{"formula": "Mg8TiSi3Se16", "sg": "Pm", "xc": "HSE06 hybrid DFT", "calculated band gap [eV]": 2.61}
{"formula": "Hf2NbVO8F2", "sg": "Cm", "xc": "AM05", "calculated band gap [eV]": 3.23}
{"formula": "SrZrTeO6", "sg": "P312", "case": "at 3 gigapascals", "xc": "HSE06 hybrid DFT", "calculated band gap [eV]": 4.71}
{"formula": "WAs", "sg": "I41md", "xc": "rev-vdW-DF2", "calculated band gap [eV]": 0.00}